Computed values

| formula | space group | case | theory | remark | result |
|---|---|---|---|---|---|
| cubic TiWMoAl | F-43m, cubic | - | PBEsol | - | DOS within ~0.2 eV of E_F 1.030 states/eV per atom; average electron speed at the Fermi level 2.516 10⁵ m/s; G_VRH 44.94 GPa; VRH Young's modulus 125.7 GPa; elastic constant C11 221.2 GPa; elastic constant C12 197.4 GPa |
| B2 ScCd | Pm-3m | - | PBEsol | - | DOS within ~0.2 eV of E_F 1.042 states/eV per atom; average electron speed at the Fermi level 3.340 10⁵ m/s; G_VRH 36.60 GPa; VRH Young's modulus 94.73 GPa; elastic constant C11 97.58 GPa; elastic constant C12 66.17 GPa |
| half-Heusler MgCuBi | - | - | r²SCAN | - | DOS within ~0.2 eV of E_F 0.149 states/eV per atom |
| tetragonal lanthanum aluminum germanide | I41md, tetragonal | - | PBEsol | doubtful | DOS within ~0.2 eV of E_F 0.191 states/eV per atom |
| orthorhombic Ta3NbC4 | Cmmm, orthorhombic | - | r²SCAN | - | DOS within ~0.2 eV of E_F 0.321 states/eV per atom; G_VRH 224.0 GPa; VRH Young's modulus 547.9 GPa; Poisson's ratio (Hill) 0.223; isotropic aggregate V_P 7.025 km s⁻¹; aggregate shear-wave velocity V_S 4.194 km s⁻¹ |
| B2 WMo | - | - | r²SCAN | - | DOS within ~0.2 eV of E_F 0.469 states/eV per atom; average electron speed at the Fermi level 6.530 10⁵ m/s |
| tetragonal TiAg | P4/nmm, tetragonal | - | BLYP+SOC | - | DOS within ~0.2 eV of E_F 0.592 states/eV per atom; average electron speed at the Fermi level 3.878 10⁵ m/s |
| Ta2Si | I4/mcm | at 12 GPa | LDA | - | DOS within ~0.2 eV of E_F 0.542 states/eV per atom |
| body-centered cubic elemental sodium | - | under 8 GPa | PBE | - | DOS within ~0.2 eV of E_F 0.358 states/eV per atom; average electron speed at the Fermi level 11.76 10⁵ m/s |
| B2 PdCu | Pm-3m, cubic | - | PBE | doubtful | DOS within ~0.2 eV of E_F 0.674 states/eV per atom |
| tetragonal Hf2ZrTaN4 | I-4m2, tetragonal | - | PBE | - | DOS within ~0.2 eV of E_F 0.350 states/eV per atom |
| tetragonal LuAu2 | I4/mmm, tetragonal | - | PBEsol | - | DOS within ~0.2 eV of E_F 0.316 states/eV per atom; average electron speed at the Fermi level 7.288 10⁵ m/s; G_VRH 49.37 GPa; VRH Young's modulus 131.1 GPa; elastic constant C11 154.1 GPa; elastic constant C12 114.0 GPa |